{"compound": "Gd2H2ICl3", "space_group": "#156", "method": "r2SCAN+rVV10", "NN Gd–H separation [Å]": 2.22, "NN Gd–Cl separation [Å]": 2.81, "NN H–Cl separation [Å]": 2.82, "NN H–I separation [Å]": 3.08}
{"compound": "Mn2CoAl3", "space_group": "#123", "method": "r2SCAN", "magnetic moment per atom [μ_B/atom]": 0.00}